First-principles data

r²SCAN run on TlCa3InTe4 (P4/nmm) finished: net magnetic moment μ = 0.00 μB per atom
r2SCANh run on AgPdO3 (Cmmm) finished: cell volume per atom = 11.6 A^3/atom
the study of a defect (r2SCAN, along one configuration coordinate) run on AgAlSnSe4 (I-4), Be on Al's site finished: full width at half maximum of the defect emission at 300 K = 0.15 eV
r2SCAN+rVV10 run on Ni2AlSe4 (R-3m) finished: cell volume per atom = 19.9 A^3/atom